DFT results

1. O vacancy near where SiO₂ meets the (11̄00) face of 4H-SiC, within a-SiO₂, 2.0 Å beyond interface 1, first shell of 2 Si: TASK (remark: one site in one model; one charge is only metastable; a nearby site is lower; a lower state of another sort isn't counted; the same calculation in HSE06 missed its lab check) +2/0 trap level above the valence band edge of 4H-SiC -0.54 eV, +1/0 trap level above the valence band edge of 4H-SiC -0.92 eV